Calculated properties

With rev-vdW-DF2, we obtain for Ti on Pt's site in free-standing monolayer 1T-PtSe2 a ground-state charge for electron chemical potential at midgap of 0.00 e.
With r2SCAN+rVV10, we obtain for an adatom of Sb on free-standing monolayer 2H-WS2 a ground-state charge for electron chemical potential at midgap of 0.00 e.
Calculations on Se_S defect in a free-standing 2H-MoS2 monolayer with rev-vdW-DF2 yield a ground-state charge for electron chemical potential at midgap of 0.00 e.
With r2SCAN+rVV10, we obtain for a single Bi atom adsorbed on suspended single-layer black phosphorus a ground-state charge for electron chemical potential at midgap of 0.00 e.
With r2SCAN+rVV10, we obtain for Se on S's site in free-standing monolayer GaS a ground-state charge for electron chemical potential at midgap of 0.00 e.
Calculations on O on N's site in free-standing monolayer h-BN with r2SCAN+rVV10 yield a ground-state charge for electron chemical potential at midgap of 1 e.
With dielectric-dependent range-separated hybrid r2SCAN, we obtain for a vacancy of Se beside a vacancy of Se in the same plane in free-standing monolayer 2H-MoSe2 a ground-state charge for electron chemical potential at midgap of 0.00 e, a highest accessible stable charge state q of 0.00 e and a most negative stable charge state of -1 e.
With rev-vdW-DF2, we obtain for monolayer penta-PdSe2 (free-standing) containing Ni_Pd a ground-state charge for electron chemical potential at midgap of 0.00 e.
With dielectric-dependent range-separated hybrid r2SCAN, we obtain for Ta on W's site beside O on Se's site in free-standing monolayer 2H-WSe2 a ground-state charge for electron chemical potential at midgap of -1 e, a highest accessible stable charge state q of 0.00 e and a most negative stable charge state of -1 e.
With rev-vdW-DF2, we obtain for substitutional CO at the Se site in a freestanding InSe monolayer a ground-state charge for electron chemical potential at midgap of 0.00 e.
Calculations on Bi atom adsorbed on the surface of a freestanding 1T-SnS2 monolayer with rev-vdW-DF2 (remark: a further charge may be stable) yield a ground-state charge for electron chemical potential at midgap of 1 e.
Calculations on O2_S in free-standing monolayer 1T-PtS2 with dielectric-dependent range-separated hybrid r2SCAN yield a ground-state charge for electron chemical potential at midgap of 0.00 e, a highest accessible stable charge state q of 1 e and a most negative stable charge state of -1 e.
Calculations on N on Te's site beside a vacancy of Te across the layer in free-standing monolayer 2H-MoTe2 with r2SCAN+rVV10 yield a ground-state charge for electron chemical potential at midgap of 0.00 e.
With r2SCAN+rVV10, we obtain for S-substitutional Br in freestanding ML 1T-HfS2 a ground-state charge for electron chemical potential at midgap of 1 e.
Calculations on N on As's site in free-standing monolayer arsenene (buckled honeycomb) with rev-vdW-DF2 yield a ground-state charge for electron chemical potential at midgap of 0.00 e.
With rev-vdW-DF2, we obtain for a vacancy of Se in free-standing monolayer MoSSe (Janus 2H) a ground-state charge for electron chemical potential at midgap of 0.00 e.
Calculations on the adsorbed Cl atom on suspended monolayer GeS with the puckered, black-phosphorus-like structure with r2SCAN+rVV10 yield a ground-state charge for electron chemical potential at midgap of -1 e.
With r2SCAN+rVV10, we obtain for substitutional O on the Se site in a freestanding puckered GeSe monolayer a ground-state charge for electron chemical potential at midgap of 0.00 e.